{"compound": "beta-Sb2O3", "system": "H interstitial (H_i)", "method": "r²SCAN, against HSE06's band edges", "defect's deepest level, from the nearer band edge [eV]": 0.96, "defect's donor level, below the conduction-band bottom [eV]": 0.96, "interstitial hydrogen's acceptor level above the valence-band top [eV]": 2.23}
{"compound": "monoclinic Cu2Ba2O3", "space_group": "C2/m", "system": "substitutional N impurity at the O site (N_O)", "method": "r²SCAN, against HSE06's band edges", "defect's deepest level, from the nearer band edge [eV]": 1.32, "defect's donor level, below the conduction-band bottom [eV]": 2.34, "defect's acceptor level, above the valence-band top [eV]": 2.20}
{"compound": "trigonal BiK3As6Se12", "space_group": "P-3", "system": "substitutional Ge impurity at the As site (Ge_As)", "method": "r²SCAN+rVV10, against HSE06's band edges", "defect's deepest level, from the nearer band edge [eV]": 0.83, "defect's donor level, below the conduction-band bottom [eV]": 1.24, "dopant acceptor level above the valence-band top [eV]": 0.83}
{"compound": "orthorhombic RbNbO9S2", "space_group": "Pnma", "system": "substitutional P impurity at the S site (P_S)", "method": "r²SCAN, against HSE06's band edges", "defect's deepest level, from the nearer band edge [eV]": 1.41, "defect's acceptor level, above the valence-band top [eV]": 1.41, "defect's classical barrier to capture [eV]": 0.66}
{"compound": "monoclinic Zr2ON2", "space_group": "C2/m", "system": "substitutional Sc impurity at the Zr site (Sc_Zr)", "method": "r²SCAN, against HSE06's band edges", "defect's deepest level, from the nearer band edge [eV]": 0.26, "defect's acceptor level, above the valence-band top [eV]": 0.26}
{"compound": "RbPbBr3", "space_group": "Cmcm", "system": "Se on Br's site", "method": "r²SCAN+rVV10, against HSE06's band edges", "defect's deepest level, from the nearer band edge [eV]": 1.47, "defect's acceptor level, above the valence-band top [eV]": 1.47}
{"compound": "monoclinic Ca4SiN4", "space_group": "P2_1/c", "system": "H interstitial (H_i)", "method": "r²SCAN, against HSE06's band edges", "defect's deepest level, from the nearer band edge [eV]": 0.96, "defect's donor level, below the conduction-band bottom [eV]": 0.96, "defect's acceptor level, above the valence-band top [eV]": 1.50}
{"compound": "rhombohedral SmNaTe2", "space_group": "R-3m", "system": "H interstitial (H_i)", "method": "r²SCAN+rVV10, against HSE06's band edges", "remark": "4f levels left out", "defect's deepest level, from the nearer band edge [eV]": 0.82, "defect's donor level, below the conduction-band bottom [eV]": 0.90, "interstitial hydrogen's acceptor level above the valence-band top [eV]": 0.82}
{"compound": "monoclinic CsSbSe2", "space_group": "P2_1/c", "system": "substitutional Sn impurity at the Sb site (Sn_Sb)", "method": "r²SCAN+rVV10, against HSE06's band edges", "defect's deepest level, from the nearer band edge [eV]": 0.86, "dopant's acceptor level above the valence-band top [eV]": 0.86}
{"compound": "orthorhombic TaLi4N3", "space_group": "Ibca", "system": "H interstitial (H_i)", "method": "r²SCAN, against HSE06's band edges", "defect's deepest level, from the nearer band edge [eV]": 1.43, "defect's donor level, below the conduction-band bottom [eV]": 1.43, "defect's acceptor level, above the valence-band top [eV]": 2.37}
{"compound": "orthorhombic BiCl3", "space_group": "Pnma", "system": "substitutional Pb impurity at the Bi site (Pb_Bi)", "method": "r²SCAN+rVV10, against HSE06's band edges", "defect's deepest level, from the nearer band edge [eV]": 1.04, "dopant's acceptor level above the valence-band top [eV]": 1.04}
{"compound": "monoclinic NaSi", "space_group": "C2/c", "system": "H interstitial (H_i)", "method": "r²SCAN, against HSE06's band edges", "defect's deepest level, from the nearer band edge [eV]": 0.66, "defect's donor level, below the conduction-band bottom [eV]": 0.66, "interstitial hydrogen's acceptor level above the valence-band top [eV]": 1.02}
{"compound": "CsSmS2", "space_group": "R-3m", "system": "interstitial H", "method": "r²SCAN+rVV10, against HSE06's band edges", "remark": "4f levels left out", "defect's deepest level, from the nearer band edge [eV]": 0.85, "interstitial hydrogen's donor level below the conduction-band bottom [eV]": 0.85, "defect's acceptor level, above the valence-band top [eV]": 2.06}
{"compound": "6R-PbI2", "system": "H interstitial (H_i)", "method": "r²SCAN+rVV10, against HSE06's band edges", "defect's deepest level, from the nearer band edge [eV]": 1.43, "defect's donor level, below the conduction-band bottom [eV]": 1.52, "interstitial hydrogen's acceptor level above the valence-band top [eV]": 1.43}
{"compound": "monoclinic SrKPSe4", "space_group": "P2_1/m", "system": "H interstitial (H_i)", "method": "r²SCAN+rVV10, against HSE06's band edges", "defect's deepest level, from the nearer band edge [eV]": 1.15, "defect's donor level, below the conduction-band bottom [eV]": 1.15, "defect's acceptor level, above the valence-band top [eV]": 1.34}